We ran r2SCAN on RaLaMn2O6 (space group P4/mmm, No. 123) and found that its energy of formation is -2.75 eV/atom. We ran HSE06 on Cs2SnAs2 (space group Ibam, No. 72) and found that its computed least direct gap is 1.88 eV. We ran r²SCAN+rVV10 on NaLu3O5 (space group Cm, No. 8) and found that its energy of formation is -3.44 eV/atom. We ran r²SCAN+U on Li3Fe2PdF12 (space group I41md) and found that its net moment is 0.00 μB/atom. We ran PBE on Mn2NiP6 (space group Pnnm, No. 58) and found that its bulk modulus is 162 GPa. We ran r²SCAN+rVV10 on wurtzite MgSe (space group P63mc) and found that its volume is 26.0 Å³/atom. We ran r²SCAN+U on Bi2FeCrO6 (bismuth iron chromium oxide) (space group Pc, No. 7) and found that its largest atomic moment is 3.90 μB, its magnetisation is 0.00 T and its lead of parallel spins over the best other order is -87 meV per magnetic atom. We ran HSE06 on Ba2SrSeO6 (space group Fm-3m) and found that its computed band gap is 4.77 eV. When SrCrO2 (space group P4/mmm, No. 123) is calculated with r2SCAN, the density is 5.27 g/cm³, the energy above competing phases is 30 meV/atom and the cohesive energy is 5.27 eV/atom. When Ta3W2Ni2Os (space group Pmma, No. 51) is calculated with PBE, the net moment is 0.00 μB/atom. We ran r2SCAN on Rb3K5O4 (space group Cm) and found that its net moment is 0.00 μB/atom. We ran HSE06 on LuAlO3 (space group Cmcm) and found that its computed least direct gap is 5.52 eV.